Simulation summary

Task: estimate the PBE0-D3(BJ) on r²SCAN+rVV10 geometries result for the reaction Te-O + H2O → Te-OH + H-O of one molecule with one Te-O bond in TeO$_{2}$ glass (one bond selected for low E$_{TS}$, r = 2.13 Å, CN(attacked Te) = 4 O, CN(leaving O) = 2 Te, θ(Te–O–Te) = 112°) (remark: the same calculation in r2SCAN+rVV10 missed its lab check on reaction energies; a learned potential made the glass).
Answer: energy of the product minus that of the free molecule plus the empty glass -0.58 eV

Q: What does r²SCAN ΔSCF on r²SCAN+rVV10 geometries give for an N atom (in C4H12HfN2; bonded to 2 C and Hf) of the adsorbed product of the step Hf(NMe2)3* → Hf(NMe2)2* + NMe2* (earlier: Hf(NMe2)4 dissociates at its bond to NMe2) on clean surface of InGaZnO$_{4}$ in the amorphous phase (surface coverage 0.86 nm⁻²) (remark: not checked against measurements; one small patch, and a learned potential made the glass; the product may have lower forms)?
A: The N 1s CLS vs. the N site with one Hf and 2 C as bonded neighbours in gas-phase TDMAHf is 0.13 eV, the N 1s core-level shift in the initial-state approximation, referenced to N bonded to 2 C and Hf in gas-phase Hf[N(CH3)2]4 is 1.01 eV and the final-state relaxation part of the N 1s chemical shift relative to N bonded to 2 C and one Hf in an isolated Hf(NMe2)4 molecule is -0.88 eV.